First-principles data

Q: What does DFT-r2SCAN give for an In atom (bonded to 4 O and 1 H; to 4 O without the defect; 2.07 Å from the defect) at an O vacancy holding one H (charge -1; as H on metal; the missing O was bonded to 3 In; nearest metals In at 1.7 Å, In at 2.3 Å, In at 2.5 Å, In at 3.0 Å and In at 3.0 Å) in amorphous In-Zn-O with In:Zn = 2:1 (remark: not checked against measurements; a learned potential made the glass; the structure isn't a minimum in HSE06; it may ionize in a larger cell; metals trap two of the electrons, and in HSE06 such forms are almost never as stable as charge +1; without the cell's charged background, about 0.2 eV higher per unit of positive charge; with the core hole its sign may differ)?
A: The initial-state In 1s core-level binding energy shift relative to the In average in the defect-free film is 0.30 eV and the initial-state indium 1s core-electron binding energy minus that of the same atom without the defect is -0.28 eV.

Q: What does rev-vdW-DF2 give for carbon ingress at the θ-CuAl2(001) surface with Al termination (1.4 C atoms/nm², from the lowest-energy site within 2.15 Å below the surface to the lowest-energy site at a depth of 2.15–5 Å) (remark: not checked against measurements)?
A: The overall barrier height excluding zero-point energy is 0.48 eV, the ΔE_ZPE (transition state minus initial state) is -0.03 eV and the rate prefactor ν at 300 °C is 8.3e+12 s⁻¹.

Q: What does PBEsol (partly with r2SCAN force constants) + T-matrix and Boltzmann transport give for barium at the zinc position (Ba_Zn) in zinc(II) oxide (direction-averaged, at a neutral defect density of 1e20 cm^-3) (remark: the same calculation in r2SCAN missed its lab check; may not be converged in the phonon mesh)?
A: The κph at 300 K for a 20 nm phonon-boundary scattering length is 8.36 W/(m·K), the κph at 300 K for a 100 nm phonon-boundary scattering length is 13.9 W/(m·K) and the κph at 300 K for a 1000 nm phonon-boundary scattering length is 19.1 W/(m·K).

Q: What does HISS give for copper at the silicon position (Cu_Si) in sinoite (disilicon dinitride oxide) (μ_tot(q = 0) = 3 μB, μ_tot(q = -1) = 2 μB) (remark: this method missed its lab check)?
A: The acceptor ionization energy (−/0) is 1.70 eV and the (−/0) level's depth below the conduction band minimum is 5.73 eV.

Q: What does r2SCAN ΔSCF on r2SCAN+rVV10 geometries give for a C atom (in C12H33N4Zr; bonded to 2 H, N and C; C-N 1.45 Å, C-C 1.52 Å; one of 3 alike) of reacted Zr(NEtMe)4 (turned into C12H33N4Zr (with H from the slab, on O)) on β-Si3N4(0001) with 6.0 OH and 6.0 NH per nm² (coverage 0.67 per nm²) (remark: its lab check passed, but had no case like this; the surface is metastable, as it has a lower form; other products may be lower)?
A: The C 1s BE (vs. E_vac of the adsorbate-free surface, one-point calibration to experiment) is 290.61 eV.

Q: What does B3LYP-D4/C-PCM give for the third transition state for NH3-assisted hydrolysis of the Si–N bond in the silicon nitride cluster model Si(OH)2F-NHSiH3 in aqueous solution (3 further explicit waters, etchant at 1 mol/L, associative path; at this point: Si-N breaks)?
A: The silicon–nitrogen separation along the bond to the leaving group is 2.393 Å and the imaginary frequency (absolute value) is 173 cm-1.

Q: What does DFT-r2SCAN give for B_i at the Σ3 (111)[1-10] STGB in CsCl-type NiAl (0.57 nm² per solute atom) (remark: not checked against measurements; the fracture surfaces are metastable)?
A: The Rice-Wang strengthening energy per solute atom (positive = strengthening, negative = embrittling), solute left at its as-cleaved site is -1.09 eV, the segregation-induced change in ideal work of fracture per unit area, solute staying at its as-cleaved site is -0.31 J m⁻² and the EFS^seg (interstitial site in bulk NiAl, solute unmoved by the cleavage, negative = binding) is -2.60 eV.

Q: What does PBEsol on HSE06 geometries give for F on O's site next to Ge on Y's site in cubic Y2O3 (Ia-3) (charge -1, spin 1/2, on the Y site with 6 O at a mean 2.28 Å, about C1 symmetry, nucleus: Y with 1 F at 2.22 Å and 5 O at 2.23 to 2.34 Å, 3.48 Å from the atom with the most spin)?
A: The net unpaired spin inside the atomic Voronoi polyhedron is 0.061 electrons.

Task: estimate the rev-vdW-DF2 result for the band of the scissor of SiH2 bonded to C and Si (one mode per cell) at the reacting site after the step SiH3CH3(g) → SiH2CH3* + H* (at the two atoms of one dimer (bare Si and bare Si)) on adsorbate-free Si0.5Ge0.5(001)-2×1 (lateral cell size 2.5 nm²) (remark: the product may have lower forms).
Answer: harmonic wavenumber 901 cm-1

Q: What does RPBE//r2SCAN+rVV10 give for the ligand transfer F* + BCl3 → Cl* + BFCl2, which hands Cl to a top Zr atom (originally bonded to 5 F and 3 O; already with 1 Cl in place of as many F) on fluorinated monoclinic ZrO2(-111), with 18.0 F per nm² (1.33 nm² cell) (remark: not checked against measurements; a surface atom is also pulled from its site; the starting surface has a lower form; the surface is metastable, as it has a lower form)?
A: The energy of reaction from the isolated reactants to the adsorbed products, without desorption is -0.19 eV.

Task: estimate the BEEF-vdW on rev-vdW-DF2 geometries result for an ordered monolayer of the phosphonic acid C10H6F17O3P (R-PO(OH)2 → RPO3H* + H*, R = 1H,1H,2H,2H-perfluorodecyl, H* on a surface anion) on adsorbate-free GaN(10-10) (molecules packed at 2.43 per nm², 2 to a cell) (remark: not checked against measurements; protons moved, so the layer isn't quite the equation's product).
Answer: energy change per molecule on reaction of the gas with the uncoated surface (negative if energy is released) -5.53 eV

Q: What does rev-vdW-DF2 give for Mo(N(CH3)2)4(NH2)* → Mo(N(CH3)2)4* + NH2* on Mo/N-terminated β-Mo2N(001) (remark: this method puts whole depositions too far uphill)?
A: The reaction energy relative to isolated adsorbed species, without coadsorbate interactions is 0.13 eV.

Q: What does rev-vdW-DF2//r2SCAN+rVV10 give for the etch step (*Ge)3GeF + H2O(g) + H2O(g) → (*Ge)3Ge(OH) + HF(g) + H2O(g) (H2O replacing F, with a second H2O as the proton's relay) on Ge(111):F with one F per top Ge (lateral cell area of 1.25 nm²) (remark: not checked against measurements)?
A: The total co-adsorption energy of the two molecules in the initial state, negative for binding is -1.15 eV, the energy of reaction between the separated reactants and the separated products is 0.12 eV, the energy of reaction from the isolated reactants to the adsorbed products, without desorption is -1.03 eV and the energy change on desorption of both gaseous products is 1.15 eV.

Task: estimate the RPBE-D3(0) on r2SCAN+rVV10 geometries result for atomic hydrogen (one atom) on free-standing pristine ML 1H-MoS2 (at the penetration transition state).
Answer: net spin magnetic moment μs 1 μ_B

Q: What does DD-PBE0 on HSE06 geometries give for Be on Al's site next to Ca on Al's site in wurtzite AlN (P63mc) (charge -1, spin 1/2, about C1 symmetry, nucleus: Be with 4 N at 1.79 to 1.82 Å, part of the defect, 1.79 Å from the atom with the most spin)?
A: The isotropic hyperfine coupling constant for ⁹Be is 4.59 MHz, the axial hyperfine constant (A∥ − a_iso)/2 of the ⁹Be nucleus is -0.97 MHz, the e²qQ/h (⁹Be) is 0.35 MHz and the net unpaired spin inside the atomic Voronoi polyhedron is -0.008 electrons.

Q: What does optB86b-vdW on r2SCAN geometries give for solute V atoms in trimolybdenum silicide (Pm-3n, no. 223) (chemical potentials bounded by the elemental phases or spontaneous vacancy formation, competing compounds not considered) (remark: not checked against measurements)?
A: The equilibrium activation energy for diffusion by the interstitial mechanism, relative to its most stable site (Mo-rich limit) is 7.17 eV and the equilibrium activation energy for diffusion by the interstitial mechanism, relative to its most stable site (Si-rich limit) is 7.58 eV.

Q: What does r2SCAN+rVV10 give for a polar Pca2_1 ZrO2(111) slab between the (0001) faces of two ruthenium electrodes shorted together (6 cation planes thick, hcp Ru strained to fit the film, abrupt single-domain model, polarization counted from cubic fluorite, with 1/2 O added for each outermost cation at its top interface, polarized toward the top interface) (remark: not checked against measurements)?
A: The Φn(top interface) − Φn(stoichiometric top interface) is 0.36 eV.

Q: What does DD-PBE0 on HSE06 geometries give for a niobium–tin defect pair (Nb_Hf–Sn_Hf) in m-hafnium dioxide (charge 0, spin 1/2, about C1 symmetry, nucleus: O with 1 Nb at 1.98 Å, 1 Hf at 2.09 Å and 1 Sn at 2.12 Å, 1.98 Å from the atom with the most spin)?
A: The isotropic ¹⁷O HFCC is 3.99 MHz, the anisotropic ¹⁷O hyperfine coupling constant b (A∥ = a + 2b) is 1.67 MHz and the net unpaired spin inside the atomic Voronoi polyhedron is 0.017 electrons.

Task: estimate the optB86b-vdW on r2SCAN geometries result for rhodium at the oxygen position (Rh_O) in iridium dioxide (P42/mnm, no. 136) (chemical potentials bounded by the elemental phases or spontaneous vacancy formation, competing compounds not considered) (remark: not checked against measurements).
Answer: Rh impurity formation energy in the Ir-rich limit, referenced to bulk Rh 4.98 eV and Rh impurity formation energy in the O-rich limit, referenced to bulk Rh 6.40 eV

Task: estimate the DFT-r2SCAN result for a Zn atom (neighbours O at 1.93, 1.95 and 2.18 Å; H at 1.60 Å; nearest metal Zn at 2.82 Å; 1.6 Å from the defect) at interstitial H (charge -1; as H on metal; nearest metals Zn at 1.6 Å, Zn at 1.8 Å, In at 2.6 Å, Ga at 3.1 Å and Ga at 3.4 Å) in amorphous InGaZnO_x (In/Ga/Zn molar ratio 2/3/1) (remark: such values missed their lab check; a learned potential made the glass; usually not the lowest form at this charge; includes a lasting rearrangement of the glass).
Answer: ⁶⁷Zn quadrupolar coupling constant C_Q 29.2 MHz and electric-field-gradient (EFG) asymmetry η 0.38

Q: What does DFT-r2SCAN give for a Ge•(Si₂Ge) dangling bond near the relaxed Si0.5Ge0.5(001)/SiO2 boundary (0.9 Å into the Si0.5Ge0.5 from interface 1, total charge 0, reaction: Ge• + HCl → Ge-Cl + H) (remark: one path at one site in one model; the released atom ends up bonded, not free; an end point may not be fully relaxed; the path dips below its start; the path dips below its end; the products have a lower arrangement; not checked against measurements)?
A: The energy change of the reaction (products minus reactants) is -0.35 eV.

Task: estimate the r2SCAN+rVV10 result for the reaction Si-O + CH3OH → Si-OCH3 + H-O of one molecule with one Si-O bond in BPSG with an atomic ratio B:P:Si = 3:2:14 (modeled as Si28B6P4O75) (attack at Si in 4-fold O coordination, leaving O attached to 1 P and 1 Si with a bond angle of 151°, at one 1.63 Å bond selected for a low-energy TS) (remark: the glass is a bond-switching model).
Answer: ΔZPE of the pre-reaction complex (vs. free molecule + bare glass) 0.07 eV and ΔZPE of reaction (vs. free molecule + bare glass) 0.06 eV

Task: estimate the r2SCAN+rVV10 result for a single Co adatom on Al(111) with 0.25 ML Bi substituted into the top layer (remark: the adatom is metastable, as it's lower once it enters or rearranges the surface; the adatom is partly embedded, or the surface buckles under it; the added element's arrangement is assumed).
Answer: closest Al separation at the energetically most favourable adsorption site 2.27 Å, height h at the preferred adsorption site, above the top atom of the clean surface 0.26 Å and size of the adatom's Hirshfeld spin moment at its lowest-energy binding site 0.68 μ_B

Q: What does HISS give for an O vacancy in amorphous In-Ga-Zn oxide (In:Ga:Zn = 1:2:1) (171-atom sample no. 6, Fermi level at the conduction band minimum, against ½O2) (remark: a learned potential made the glass; not checked against measurements)?
A: The minimum formation energy among the sites for charge +2 is 3.32 eV.